Simulation summary

Q: What does r2SCAN give for In5Ga2Sn4 in P2/m?
A: The Fermi-level DOS projected onto In 5s orbitals (per eV per In atom) is 0.11, the Fermi-level DOS projected onto In 5p orbitals (per eV per In atom) is 0.29, the Fermi-level DOS projected onto Ga 4s orbitals (per eV per Ga atom) is 0.12, the Fermi-level DOS projected onto Ga 4p orbitals (per eV per Ga atom) is 0.27, the Fermi-level DOS projected onto Sn 5s orbitals (per eV per Sn atom) is 0.078 and the Fermi-level DOS projected onto Sn 5p orbitals (per eV per Sn atom) is 0.41.